Relaxed structures from a DFT study of the aqueous cleavage of the Al-As bond of AlCl2(H2O)-AsH2 (a cluster model of AlAs) by OH⁻; 3 further explicit waters, hydrolysis

They can include metastable forms and fragments. Learned potentials proposed many of the starting structures.

The reactants' complex (1 Al, 1 As, 2 Cl, 11 H and 5 O atoms, charge -1, singlet), relaxed in B3LYP-D4 in a continuum of water:
20
pbc="F F F"
O 1.099 -1.162 -0.943
Al 0.21 -2.266 0.115
Cl 1.599 -3.112 1.597
Cl -0.535 -3.944 -1.095
As -1.523 -0.978 1.277
O 2.292 0.918 0.33
O -1.296 2.671 -0.701
O 0.128 2.051 1.571
O -0.546 0.563 -2.408
H 1.735 -1.544 -1.566
H 1.885 0.138 -0.131
H -2.209 -2.189 1.903
H -2.485 -0.92 0.095
H 2.927 0.536 0.954
H -2.23 2.568 -0.464
H -0.803 2.492 0.139
H 0.943 1.657 1.167
H -0.402 1.272 1.828
H 0.018 -0.037 -1.872
H -0.807 1.286 -1.796

The products' complex (1 Al, 1 As, 2 Cl, 11 H and 5 O atoms, charge -1, singlet), relaxed in B3LYP-D4 in a continuum of water:
20
pbc="F F F"
O 0.031 -0.948 -2.243
Al -0.212 -1.33 -0.554
Cl -2.093 -2.397 -0.235
Cl 1.398 -2.597 0.209
As -1.135 -0.861 3.487
O -1.272 2.264 -1.274
O 1.077 1.521 -2.821
O 2.063 1.649 -0.163
O -0.225 0.213 0.286
H 0.717 0.607 -2.709
H 0.158 -1.67 -2.872
H -0.563 -2.271 3.565
H -2.578 -1.335 3.617
H -0.98 -0.608 4.981
H -0.565 2.199 -1.948
H 1.567 1.661 -1.982
H 1.265 1.111 0.072
H 2.815 1.058 -0.007
H -0.457 0.181 1.232
H -1.011 1.556 -0.641

An intermediate (1 Al, 1 As, 2 Cl, 11 H and 5 O atoms, charge -1, singlet), relaxed in B3LYP-D4 in a continuum of water:
20
pbc="F F F"
O -0.448 1.605 -0.048
Al 0.71 0.348 0.42
Cl 2.219 0.92 -1.304
Cl -0.504 -0.16 2.404
As 2.66 1.05 1.956
O -2.398 0.279 -1.513
O 0.637 -1.334 -0.133
O -3.11 -1.212 0.735
O -0.564 -1.573 -2.542
H -1.825 -0.362 -1.992
H -0.103 2.177 -0.75
H 3.205 2.435 1.732
H 3.926 0.251 1.79
H -1.749 0.814 -0.992
H 0.028 -1.198 -3.211
H 0.134 -1.914 0.457
H 2.537 1.046 3.457
H -2.368 -0.955 1.316
H -0.059 -1.506 -1.686
H -2.928 -0.712 -0.096

An intermediate (1 Al, 1 As, 2 Cl, 11 H and 5 O atoms, charge -1, singlet), relaxed in B3LYP-D4 in a continuum of water:
20
pbc="F F F"
O 2.238 -0.328 0.556
Al 1.679 1.209 1.151
Cl 2.85 2.875 0.414
Cl 1.541 1.287 3.31
As -2.426 -0.112 1.869
O 0.123 -1.968 0.049
O -0.399 -1.242 -2.514
O -0.379 1.413 -2.032
O 0.003 1.42 0.52
H 3.078 -0.693 0.867
H 0.938 -1.441 0.245
H -2.846 -1.107 0.781
H -1.694 -1.2 2.662
H -0.578 -1.503 0.551
H -0.232 -1.565 -1.587
H -1.265 -1.602 -2.755
H -0.445 0.45 -2.276
H -1.235 1.802 -2.273
H -0.159 1.439 -0.49
H -0.791 0.864 0.953
